1. monoclinic AgAuS (space group P21/m): r2SCAN+rVV10 electron mass (at 7° from the normal to the ab plane) 0.081 m_e, electron mass (along b) 0.13 m_e, electron mass (at 7° from a) 0.95 m_e
2. monoclinic La6PtP2S3 (space group C2/m): r2SCAN+rVV10 band centre from the Fermi level (filled shells, P 3p) -2.47 eV, electrons per atom (filled shells, S 3p) 4.5, band centre from the Fermi level (filled shells, S 3p) -4.32 eV
3. orthorhombic SrBi5 (space group Cmmm): r2SCAN+rVV10 electrons per atom (filled shells, Bi 6s) 1.9, band centre from the Fermi level (filled shells, Bi 6s) -10.82 eV, electrons per atom (filled shells, Bi 6p) 3.3, band centre from the Fermi level (filled shells, Bi 6p) -2.56 eV
4. BaAgScS3 (space group Pnma): DFT (r2SCAN) electron effective mass 0.94 electron masses
5. Y4CoIn3 (space group P4/mmm): DFT (r2SCAN) mean Bader charge (Y) 1.41 e, mean Bader charge (Co) -1.59 e, mean Bader charge (In) -1.35 e
6. tetragonal Hf2Ni2Rh4B (space group I4/mmm): DFT (r2SCAN) formation energy -0.82 eV per atom
7. Ta4W5 (space group P-3m1): DFT (r2SCAN) interband ε2 (0.5 eV) 50, interband ε2 (0.75 eV) 30, interband ε2 (1 eV) 27, interband ε2 (1.25 eV) 25, interband ε2 (1.5 eV) 23, interband ε2 (2 eV) 22
8. tetragonal CaGdPt2 (space group P4/mmm): DFT (r2SCAN) resistivity times mean free path along worst axis 18.5 ×10⁻¹⁶ Ω m²